{"compound": "Ba3As2O", "space_group": "Pbam", "method": "HSE", "calculated direct gap E_g^dir [eV]": 1.13, "calculated band gap including spin-orbit coupling [eV]": 1.08}
{"compound": "LiTlPb2I6", "space_group": "R3", "method": "r2SCAN+rVV10", "electron occupation of the 6s subshell per thallium atom": 2.0, "VBM-referenced center of mass of the occupied Tl 6s partial DOS [eV]": -3.91, "electron occupation of the 6p subshell per thallium atom": 1.0, "electron occupation of the 6s subshell per lead atom": 2.0, "VBM-referenced center of mass of the occupied Pb 6s partial DOS [eV]": -7.16, "electron occupation of the 6p subshell per lead atom": 1.6}
{"compound": "CsKNaI3", "space_group": "P21/m", "method": "r2SCAN+rVV10", "magnitude of C_Q(K) [MHz]": 1.16, "highest pure quadrupole resonance frequency of potassium [MHz]": 0.642, "EFG V_zz (Na) [×10²¹ V/m²]": 0.125, "η of the EFG at Na": 0.16, "magnitude of C_Q(Na) [MHz]": 0.316, "highest pure quadrupole resonance frequency of sodium [MHz]": 0.158}
{"compound": "YAgS2", "space_group": "P3m1", "method": "r2SCAN shifted to the HSE06 gap", "photon energy at which the direct absorption coefficient reaches 1 μm⁻¹ [eV]": 3.33, "calculated absorption onset energy minus bandgap [eV]": 0.20, "photon energy at which the direct absorption coefficient reaches 10 μm⁻¹ [eV]": 3.68, "α_direct at λ = 589 nm [per μm]": 0.00, "ideal solar conversion efficiency of a 0.5 micron thick PV cell without phonon-assisted absorption [%]": 2.0}
{"compound": "olivine LiFeAsO4", "method": "r2SCAN+U shifted to the HSE06 gap", "photon energy at which the direct absorption coefficient reaches 1 μm⁻¹ [eV]": 4.07, "calculated absorption onset energy minus bandgap [eV]": 1.31, "photon energy at which the direct absorption coefficient reaches 10 μm⁻¹ [eV]": 5.40, "α_direct at λ = 589 nm [per μm]": 0.00, "ideal solar conversion efficiency of a 0.5 micron thick PV cell without phonon-assisted absorption [%]": 0.8}
{"compound": "SnSi2O6", "space_group": "C2/c", "method": "r²SCAN", "valence-band separation E_v1 − E_v2 [eV]": 0.00}
{"compound": "Bi4MgO8", "space_group": "P-1", "method": "r2SCAN + spin-orbit coupling", "SOC-induced valence-band spin splitting [meV]": 0.00, "α (VB spin splitting) [eV Å]": 0.00, "CB spin splitting [meV]": 0.00, "spin-splitting strength α in the conduction band [eV Å]": 0.00}
{"compound": "CsRbBi", "space_group": "R3m", "method": "r2SCAN+rVV10", "electron occupation of the 5p subshell per cesium atom": 6.0, "VBM-referenced center of mass of the occupied Cs 5p partial DOS [eV]": -9.83, "electron occupation of the 4p subshell per rubidium atom": 6.0, "VBM-referenced center of mass of the occupied Rb 4p partial DOS [eV]": -12.63, "electron occupation of the 6s subshell per bismuth atom": 1.8, "VBM-referenced center of mass of the occupied Bi 6s partial DOS [eV]": -9.63}